compound  space group  theory  theoretical bandgap energy [eV]
MgCdHgS3  C2221  B3PW91  2.40